clean InN(10-10), neutral Zn atom on In's site, 1.61 nm² cell
functional: r2SCAN+rVV10
Bader charge of the Zn atom (in the top atomic layer): 1.08 e
Bader charge of the Zn atom (in the second atomic layer): 1.15 e
Bader charge of the Zn atom (in the third atomic layer): 1.11 e
Bader charge of the Zn atom (in the fourth atomic layer): 1.13 e
Bader charge of the Zn atom (in the sixth atomic layer): 1.13 e